When silicon dangling bond with two Si neighbors and one O neighbor, near the interface of a HfO2/SiO2 bilayer on Si(001) (0.5 Å into the Si from interface 4, the lower (001) face of Si against SiO2, total charge 0, reaction: Si-H + NH3 → Si-NH2 + H2) is calculated with r²SCAN + harmonic transition-state theory (remark: one path at one site in one model; only H's modes are counted; no tunnelling; not checked against measurements), the H/D KIE for the forward step at 125 °C is 5.4 and the H/D KIE for the forward step at 400 °C is 2.8.
We ran r²SCAN + harmonic transition-state theory on a Si dangling bond back-bonded to three C atoms near the interface of SiO2 on the polar (0001) and (000-1) faces of 4H-SiC (0.8 Å into the 4H-SiC from interface 1, the Si face, (0001), of 4H-SiC against SiO2, total charge +1, reaction: Si-H + H on an anion → bare Si + H2) (remark: one path at one site in one model; the H2 is bound to the site; only H's modes are counted; no tunnelling; the same calculation in HSE06 missed its lab check) and found that its H/D KIE for the forward step at 125 °C is 5.3, its H/D KIE for the forward step at 400 °C is 2.8, its reverse-rate isotope ratio, H over D, at T = 125 °C is 2.5 and its reverse-rate isotope ratio, H over D, at T = 400 °C is 2.0.
We ran r²SCAN + harmonic transition-state theory on Si dangling bond with two N and one O back bonds near the Si(001)/Si4O5N2 interface (1.9 Å into the amorphous Si4O5N2 from interface 1, total charge 0, reaction: Si• + HF → Si-F + H) (remark: one path at one site in one model; the bonds that change differ from those named; the released atom ends up bonded, not free; may include a change elsewhere in the stack; only H's modes are counted; no tunnelling; not checked against measurements) and found that its H/D KIE for the forward step at 125 °C is 4.6 and its H/D KIE for the forward step at 400 °C is 2.6.
We ran r²SCAN + harmonic transition-state theory on a dangling orbital on nitrogen bridging two Si atoms close to where nitrided SiO2 meets the (110) face of silicon (0.3 Å into the amorphous SiO2 from interface 2, total charge 0, reaction: N• + H2 → N-H + H) (remark: one path at one site in one model; the released atom ends up bonded, not free; only H's modes are counted; no tunnelling; not checked against measurements) and found that its H/D KIE for the forward step at 125 °C is 3.9, its H/D KIE for the forward step at 400 °C is 2.6, its reverse-rate isotope ratio, H over D, at T = 125 °C is 7.0 and its reverse-rate isotope ratio, H over D, at T = 400 °C is 3.1.
We ran r²SCAN + harmonic transition-state theory on oxygen vacancy (V_O) close to the interface between amorphous Al2O3 and amorphous InGaZnO4 (6.4 Å into the amorphous InGaZnO4 from interface 1, total charge 0, reaction: the O vacancy + H2 → 2 H on its cations) (remark: one path at one site in one model; an end point may not be fully relaxed; more than one step, with one saddle converged; only H's modes are counted, with one too many at the saddle; no tunnelling; not checked against measurements) and found that its H/D KIE for the forward step at 125 °C is 2.8 and its H/D KIE for the forward step at 400 °C is 1.9.